Crystal & Symmetry & System & Functional & Remark & Result & measured \\
\hline
tetragonal La₃O₄I & P4/mmm & - & r2SCAN+rVV10 & - & volumetric mass density 6.11 g cm⁻³; energy relative to competing phases 7 meV/atom; cohesion energy 6.69 eV per atom & - \\
orthorhombic NaTa₃N₅ & Cmcm & (110) surface & DFT (PBE) & - & WF 2.32 eV & - \\
rhombohedral ThOI₂ & R3m & - & optB86b-vdW & - & enthalpy of formation -2.33 eV per atom & ThOI2 (phase not stated): formation enthalpy -955 kJ/mol, or -2.47 eV/atom (298 K) \\
GaAs, doped with 10^19.1 cm⁻³ Be, grown at 700 °C with anion share 0.6 & - & - & VASP (PBEsol with hybrid band edges) & - & log10 hole carrier concentration (cm-3) 19.10; acceptor level E_A 0.0202 eV; dopant supersaturation -0.336 eV & - \\
Na2Cd3Cl8 & R-3m & - & r2SCAN+rVV10 & - & mean atomic volume 25.3 A^3/atom & - \\
HfS2 & P63/mmc & - & HSE06 hybrid DFT & - & calculated band-gap energy 0.91 eV & HfS2 (hexagonal): band gap 2.0 eV (indirect) \\
La2Cu5As5 & I4/mmm & - & the learned potential PET-MAD, at its own relaxed structure and not DFT's & - & V_0 (MLIP-relaxed structure) 18.20 A^3/atom; E_f (MLIP energies, MLIP-relaxed geometries) -0.612 eV per atom; ΔE_MLIP vs. competing phases (all phases MLIP-relaxed) 47 meV/atom & - \\
orthorhombic CdBeSi₂Se₆ & C222 & - & r2SCAN+rVV10 & - & mean atomic volume 23.6 A^3/atom & - \\
layered lithium cobalt dioxide & - & - & mTASK & - & calculated difference between the minimum direct gap and the fundamental gap in mTASK 0.04 eV & - \\
orthorhombic CsSrPd₃Sb₃ & Pmmm & - & r2SCAN+rVV10 & - & mean atomic volume 27.4 A^3/atom & - \\
HF with O=C(O)C(F)F, 270 °C, 15000 Pa & - & - & B3LYP-D3(BJ) & the pressure is the additive's, beside 1,000 Pa of HF & additive-assisted transition-state energy on oxide 0.24 eV & - \\
Hg in 250 nm of Ga18In18N36, doped to 1e17 cm⁻³ & - & - & VASP (HSE06 on PBE+U geometries) & - & level position in the gap, E_t − E_VBM 0.7562 eV; log₁₀ τ_SRH -7.78 s & - \\
LaCuPb & P63mc & (10-12) surface & r2SCAN meta-GGA & - & ΔE_ads of undissociated CH₄ at the r²SCAN level -0.21 eV & - \\
cubic Ba₂GaSbO₆ & Fm-3m & - & HSE06 hybrid DFT & - & calculated smallest valence-to-conduction band separation at the same k-point 2.26 eV & - \\
orthorhombic Ba₃Al₂Ge₂ & Immm & - & r2SCAN+rVV10 & - & enthalpy of formation -0.60 eV per atom & - \\
ReRh6Ir4 & C2/m & - & r2SCAN meta-GGA & - & magnetization M 0.00 μB per atom & - \\